Calculated properties

| Formula | Symmetry | Case | Functional | Remark | Result |
|---|---|---|---|---|---|
| Ca2Cu7Al3 | P2/m | Al(Cu)[0] center (site 1 of 5), 24 atoms per supercell | r2SCAN-L | - | density of states within about 0.4 eV of the Fermi level 0.424 states/eV per atom |
| BiSbSSeTe | C2/m | - | r2SCAN+rVV10 | doubtful: it includes the strain energy of another functional's geometry | energy of mixing from Sb2SSeTe and Bi2SSeTe in the C2/m structure -7.357 meV/atom |
| InSbS | Cm | - | HSE06+D3 | - | theoretical band gap 1.38 eV |
| Y5IrZn4 | P4/mmm | Ir(Zn)[0] center (14-fold site), supercell size: 40 atoms, reference: pure elements | DFT (r2SCAN) | - | formation energy -1.14 eV |
| PdNi4Cu4 | I4/mmm | (0 0 1) surface plane, 3.5 Å thin film | HSEsol | doubtful: the run may have ended in a false, metastable or unconverged electronic or spin state | density of states within about 0.2 eV of the Fermi level 0.205 states/eV per atom; spin polarisation near the Fermi level -17.93 %; largest spin moment on one atom 1.043 μB |
| Mg6Ir2Rh | - | thin (0001)-oriented layer, thickness t ≈ 8 Å (ordered-cell indices), Ag substitution at the outermost Mg sites | optB88-vdW | - | density of states within about 0.2 eV of the Fermi level 0.557 states/eV per atom |
| Sr3PtPd8 | C2/m | Ag substituting for Pd (7-fold site), 1 in 24 | OFR2 | doubtful: it includes the strain energy of another functional's geometry | substitution energy 0.30 eV |
| AgCu7 | - | thin (100)-oriented layer, approximately 7 Å thick, with Rh on the outermost Ag sites | DFT (r2SCAN) | - | work function 4.61 eV |
| Sc2As | P4/nmm | - | hybrid DFT (HSE06) | - | density of states within about 0.2 eV of the Fermi level 0.589 states/eV per atom |
| VW3CN3 | P3m1 | (11-20) surface, 7.1 Å film | hybrid DFT (HSE06) | - | theoretical band gap 0.00 eV |
| MgBe2Te3 | Cc | - | DFT (PBEsol) | - | volume 25.4 Å³ per atom |
| MgTaIrZn | F-43m | - | r2SCAN+SOC | doubtful: the gap is so narrow that the bands may be crossed or inverted | theoretical smallest direct gap 0.904 eV |